Simulation summary

- B4 Ru1 W1 (P$\bar{6}$m2): r2SCAN meta-GGA formation energy -0.3 eV/atom
- Al4 In3 Mg1 N12 Sb1 Sn1 Zn2 (P1): r2SCAN meta-GGA cell volume per atom 13 Å³/atom
- Bi5 Ga1 O21 Si6 (C2): B3LYP formation energy -2.2 eV/atom
- Ag1 Al1 Cd1 Mg1 S4 (I$\bar{4}$): r²SCAN+rVV10 bulk modulus 68 GPa
- Ba6 Ga12 O25 (C2): r2SCAN meta-GGA density 5.09 g cm⁻³, signed distance to the hull of all other phases (positive above) 28 meV atom⁻¹, crystal binding energy relative to isolated atoms 5.10 eV/atom
- Al1 As2 Cd1 In1 S2 Zn1 (P2$_{1}$): r2SCAN meta-GGA rigidity modulus 30 GPa, Young's modulus of elasticity 77 GPa
- Ba3 Cl1 F5 Hf2 K2 O5 (P4/nmm): r²SCAN+rVV10 electron effective mass for density of states calculations 0.80 m0, valence-band DOS effective mass 2.18 m0, minimum CB to CB+1 separation ΔE$_{min}$ around the CBM 0.51 eV, smallest principal value of the conduction-band effective mass tensor 0.59 m0, magnitude of the exchange splitting of the conduction band edge 0.00 eV, splitting between the lowest and next conduction bands at the conduction band minimum 0.53 eV
- Fe1 Ni3 Pd2 (C2/m): r2SCAN meta-GGA net magnetic moment μ 1.0 μ_B/atom
- Br4 Mg1 Rb2 (I4/mmm): DD-r²SCANH with spin-orbit coupling theoretical band gap 6.8 eV
- ordered In$_{0.5}$Al$_{0.5}$Cl$_{2}$ (I4$_{1}$/a): r2SCAN meta-GGA theoretical band gap 4.4 eV
- Nb2 S7 Zr1 (P2$_{1}$/m): r²SCAN+rVV10 (remark: the magnetic order is undecided) net magnetic moment μ 0.2 μ_B/atom
- TaWB2 (P21/m), (210) surface: r2SCAN meta-GGA (remark: on (210), next to Ta, at a higher saddle than the lowest, with the bond at 1.24 Å) E$_{TS}$ for N$_{2}$ dissociation in r2SCAN 0.64 eV